r²SCAN+rVV10 gives orthorhombic GaSnON [Pca2$_1$] (remark: without LO-TO splitting) a highest optical phonon frequency at Γ of 688 cm-1.
r²SCAN predicts that hexagonal Sc$_2$(HPO$_3$)$_3$ [P6$_3$/m] (remark: without LO-TO splitting) has a highest optical phonon frequency at Γ of 2506 cm-1.
r²SCAN+rVV10 gives tetragonal AgGa$_5$Se$_8$ [P$\bar{4}$2m] (remark: without LO-TO splitting) a highest optical phonon frequency at Γ of 290 cm-1.
r²SCAN predicts that orthorhombic CsBePO$_4$ [Pnma] (remark: has imaginary modes; without LO-TO splitting) has a highest optical phonon frequency at Γ of 1205 cm-1.
r²SCAN+rVV10 gives monoclinic Ba$_2$SiSe$_2$S$_2$ [P2$_1$/m] (remark: without LO-TO splitting) a highest optical phonon frequency at Γ of 521 cm-1.
r²SCAN predicts that orthorhombic In$_2$Ga$_3$P$_3$S$_3$ [Pmm2] (remark: without LO-TO splitting) has a highest optical phonon frequency at Γ of 387 cm-1.
r²SCAN gives rhombohedral NaZnHSe [R$\bar{3}$m] (remark: without LO-TO splitting) a highest optical phonon frequency at Γ of 1676 cm-1.
r²SCAN+rVV10 predicts that rhombohedral MgAs$_2$Se$_4$ [R$\bar{3}$m] (remark: without LO-TO splitting) has a highest optical phonon frequency at Γ of 286 cm-1.
r²SCAN gives TlAg2AsS4 [I222] (remark: without LO-TO splitting) a highest optical phonon frequency at Γ of 390 cm-1.
r²SCAN predicts that orthorhombic Cu$_2$Sc$_2$O$_5$ [Pna2$_1$] (remark: without LO-TO splitting) has a highest optical phonon frequency at Γ of 664 cm-1.
r²SCAN gives rhombohedral Ca$_2$Ti$_7$O$_{16}$ [R$\bar{3}$] (remark: without LO-TO splitting) a highest optical phonon frequency at Γ of 808 cm-1.
r²SCAN predicts that Heusler Ru$_2$MnGa (remark: without LO-TO splitting) has a highest optical phonon frequency at Γ of 249 cm-1.
r²SCAN gives rhombohedral Cu$_3$MoO$_3$F$_3$ [R3] (remark: without LO-TO splitting) a highest optical phonon frequency at Γ of 746 cm-1.
r²SCAN gives CaYCuSe3 [Cmcm] (remark: without LO-TO splitting) a highest optical phonon frequency at Γ of 218 cm-1.
r²SCAN gives orthorhombic Be$_2$PN$_3$ [Cmc2$_1$] (remark: without LO-TO splitting) a highest optical phonon frequency at Γ of 1025 cm-1.
r²SCAN+rVV10 gives HgGeS [P3m1] (remark: without LO-TO splitting) a highest optical phonon frequency at Γ of 378 cm-1.
r²SCAN gives monoclinic Ba$_3$B$_6$O$_{11}$(OH)$_2$ [Pc] (remark: without LO-TO splitting) a highest optical phonon frequency at Γ of 3431 cm-1.
r²SCAN gives monoclinic Ca$_3$CuRhO$_6$ [C2/c] (remark: without LO-TO splitting) a highest optical phonon frequency at Γ of 642 cm-1.
r²SCAN+rVV10 gives rhombohedral ordered Cd$_{0.5}$Zn$_{0.5}$Te$_{0.5}$Se$_{0.5}$ [R3m] (remark: without LO-TO splitting) a highest optical phonon frequency at Γ of 209 cm-1.
r²SCAN gives monoclinic CaB$_{12}$H$_{12}$ [C2/c] (remark: without LO-TO splitting) a highest optical phonon frequency at Γ of 2648 cm-1.
r²SCAN+rVV10 gives orthorhombic As$_2$S$_3$ [Pnma] (remark: has imaginary modes; without LO-TO splitting) a highest optical phonon frequency at Γ of 401 cm-1.
r²SCAN gives rhombohedral LaAlO$_3$ [R$\bar{3}$c] (remark: without LO-TO splitting) a highest optical phonon frequency at Γ of 767 cm-1.
r²SCAN predicts that monoclinic BaGaAlO$_4$ [C2] (remark: without LO-TO splitting) has a highest optical phonon frequency at Γ of 865 cm-1.
r²SCAN+rVV10 predicts that orthorhombic In$_4$Se$_3$ [Pnnm] (remark: without LO-TO splitting) has a highest optical phonon frequency at Γ of 221 cm-1.